Computed values

LAK on r²SCAN geometries run on cubic ZnS (F-43m) with I on 3.12% of the S sites (8.0×10²⁰ cm⁻³), periodic array of neutral dopants, at the undoped r2SCAN lattice, no spin-orbit coupling (remark: not checked against measurements; the sampled k-points may miss some valleys) finished: EF − EC (undoped host with the same number of electrons in jellium) = 0.922 eV
r²SCAN+rVV10 run on Ag(111)-supported Fe2 cluster, minimum-energy surface-parallel geometry finished: shortest Fe-Fe distance in the cluster = 2.20 Å, shortest bond length to surface Ag = 2.59 Å, Σq_Bader over the cluster atoms = 0.52 e, total Hirshfeld spin moment of the cluster = 6.8 μB, energy to detach the cluster from the support with its shape held frozen (positive if bound) = 3.51 eV
r²SCAN+rVV10 run on Si(111), with one H on each top Si atom, etch step (*Si)GeBr3 + HBr(g) → *SiH + GeBr4(g) (HBr breaking the last Ge-Si back bond), 1.15 nm² cell (remark: not checked against measurements) finished: initial-state adsorption energy Ead (negative for binding) = -0.24 eV, ΔE_rxn with reactants and products at infinite separation = 0.06 eV, energy of reaction from infinitely separated reactants to surface-bound products prior to desorption = -0.29 eV, E_des of the gaseous product = 0.35 eV
r²SCAN-D4/SMD//B3LYP-D4 run on Si etch reaction in which HF(aq) and H₃O⁺(aq) cleave the Si-Si bond of the model cluster SiH₂F-SiH₃, 3 additional explicit water molecules, 1 M preassociated etchant, associative pathway (remark: this method missed its lab check) finished: ΔG of the reactant complex vs. separated reactants (25 °C) = 34.1 kJ mol⁻¹, free energy of the adduct intermediate relative to the isolated reactants at 25 °C = 44.6 kJ mol⁻¹, ΔG(TS2) vs. separated reactants (Si-Si breaks, H transfer, 25 °C) = 115.4 kJ mol⁻¹, ΔG(separated reactants → product complex) at 25 °C = -80.3 kJ mol⁻¹